Os$_4$Cu$_3$NaO$_{12}$ (space group Im$\bar{3}$); r2SCAN+U; largest local moment: 0.91 μB; magnetization: 0.00 T; magnitude of the spin polarisation P at the Fermi energy: 0.00 %; energy gain of the FM state over the most stable alternative spin configuration: -22.3 meV per magnetic atom
Ni$_4$SrO$_8$ (space group R$\bar{3}$m); r2SCAN+U; largest local moment: 1.68 μB; magnetization: 0.00 T; energy gain of the FM state over the most stable alternative spin configuration: -3 meV per magnetic atom
Ti$_5$MgO$_{10}$ (space group P2$_1$); r2SCAN+U; largest local moment: 0.63 μB; magnetization: 0.00 T
FeZr (space group Cmcm); r2SCAN; largest local moment: 2.45 μB; magnetization: 0.00 T; magnitude of the spin polarisation P at the Fermi energy: 0.00 %; energy gain of the FM state over the most stable alternative spin configuration: -31 meV per magnetic atom
FeBaTe$_3$ (space group Cmce); r2SCAN; largest local moment: 3.32 μB; magnetization: 0.00 T; magnitude of the spin polarisation P at the Fermi energy: 0.00 %; energy gain of the FM state over the most stable alternative spin configuration: -163 meV per magnetic atom
CoZn$_2$CaTe$_4$ (space group Pmn2$_1$); r2SCAN; largest local moment: 2.35 μB; magnetization: 0.00 T; energy gain of the FM state over the most stable alternative spin configuration: -10 meV per magnetic atom
WIn$_3$O$_6$ (space group P$\bar{1}$); r2SCAN+U; largest local moment: 1.52 μB; magnetization: 0.00 T; energy gain of the FM state over the most stable alternative spin configuration: -73 meV per magnetic atom
TiNi$_3$Te$_5$ (space group P2$_1$/m); r2SCAN+rVV10 (remark: the magnetic order is undecided); largest local moment: 0.23 μB; magnetization: 0.02 T; magnitude of the spin polarisation P at the Fermi energy: 14 %; energy gain of the FM state over the most stable alternative spin configuration: 0.0 meV per magnetic atom
MnSi2 (space group Fddd); r2SCAN; largest local moment: 1.55 μB; magnetization: 0.00 T; magnitude of the spin polarisation P at the Fermi energy: 0.00 %; energy gain of the FM state over the most stable alternative spin configuration: -12 meV per magnetic atom
MnSO$_5$H (space group C2/c); r2SCAN+U; largest local moment: 3.36 μB; magnetization: 0.00 T; energy gain of the FM state over the most stable alternative spin configuration: -9 meV per magnetic atom
HfNi$_2$BaO$_6$ (space group Pmna); r2SCAN+U; largest local moment: 1.75 μB; magnetization: 0.00 T; magnitude of the spin polarisation P at the Fermi energy: 91 %; energy gain of the FM state over the most stable alternative spin configuration: -7 meV per magnetic atom
RuFeSi (space group Cmcm); r2SCAN; largest local moment: 2.68 μB; magnetization: 0.90 T; magnitude of the spin polarisation P at the Fermi energy: 50 %; energy gain of the FM state over the most stable alternative spin configuration: 21 meV per magnetic atom
W2Mo9MnC6 (space group Cm); r2SCAN; largest local moment: 3.05 μB; magnetization: 0.00 T; magnitude of the spin polarisation P at the Fermi energy: 0.00 %; energy gain of the FM state over the most stable alternative spin configuration: -6 meV per magnetic atom
BiCu4O3 (space group P-1); r2SCAN+rVV10; largest local moment: 0.60 μB; magnetization: 0.00 T; magnitude of the spin polarisation P at the Fermi energy: 0.00 %; energy gain of the FM state over the most stable alternative spin configuration: -19 meV per magnetic atom
FePd2ZnAs (space group P4/nmm); r2SCAN; largest local moment: 2.83 μB; magnetization: 0.00 T; magnitude of the spin polarisation P at the Fermi energy: 0.00 %; energy gain of the FM state over the most stable alternative spin configuration: -155 meV per magnetic atom
Ni$_2$Y$_5$CaN$_6$ (space group P4mm); PBEsol (remark: the magnetic order is undecided); largest local moment: 0.20 μB; magnetization: 0.04 T; magnitude of the spin polarisation P at the Fermi energy: 45 %; energy gain of the FM state over the most stable alternative spin configuration: 1 meV per magnetic atom